First-principles data

AlSiP (Cm)
functional: r2SCAN
V/N: 20.5 Å^3/atom

Rb3La3S3Te2Se (Cm)
functional: BEEF-vdW
V/N: 35.6 Å^3/atom

sodium lithium strontium oxide NaLi$_3$Sr$_2$O$_4$ (Cm)
functional: r2SCAN
mean high-frequency relative permittivity: 3.144
isotropically averaged refractive index n(λ → ∞): 1.773

TaVGa$_2$ intermetallic (Amm2), +0.8% biaxial strain in the (001) plane
functional: HSE06
remark: without LO-TO splitting
highest-frequency Γ mode without LO–TO splitting: 309 cm^-1

nickel rhodium fluoride NiRhF$_6$ (R$\bar{3}$), -2.4% biaxial strain in the (0001) plane
functional: MS0
magnetization M: 0.38 μB/atom

Pb$_3$Si$_3$Ge$_2$ (Pmm2)
functional: PBEsol
formation energy from the elements: 0.31 eV per atom

yttrium lanthanum gallium nitride Y$_2$LaGaN (P4/mmm)
functional: PET-MAD-S 1.6 (machine-learned potential)
V/N: 23.2 Å^3/atom

platinum palladium sulfide PtPdS$_4$ (P2$_1$/c)
functional: rVV10
remark: without LO-TO splitting
highest-frequency Γ mode without LO–TO splitting: 424 cm^-1

Cs$_2$PbI$_2$At$_2$ (I4/mmm), at 1.5 GPa
functional: AK13
mean high-frequency relative permittivity: 3.918
isotropically averaged refractive index n(λ → ∞): 1.979

Rh$_8$CoNi intermetallic (P2/m)
functional: PBEsol
V/N: 13.0 Å^3/atom

cadmium metastannate (P2$_1$/m), -2.25% uniaxial strain along [010], other dimensions held
functional: PBEsol
remark: without LO-TO splitting
highest-frequency Γ mode without LO–TO splitting: 668 cm^-1

PbSi$_6$C$_7$ (R3m)
functional: r2SCAN
V/N: 11.3 Å^3/atom

WZ aluminum arsenide
functional: HSE06
calculated E$_g$ (direct): 2.557 eV
measured: AlAs (zincblende, F-43m): smallest direct gap 3.0 eV

hafnium tantalum vanadium carbide Hf$_2$TaV$_3$C$_4$ (C2)
functional: LDA
remark: doubtful: it includes the strain energy of another functional's geometry
formation energy from the elements: -0.69 eV per atom

alpha-magnesium dichloride
functional: rev-vdW-DF2
remark: doubtful
c-axis lattice thermal conductivity at 300 K: 1.387 W m⁻¹ K⁻¹

YScHf intermetallic (I4mm)
functional: rVV10
density of states within about 0.2 eV of the Fermi energy: 1.526 states/eV per atom
Fermi-surface average of v$_F$: 2.273 10⁵ m/s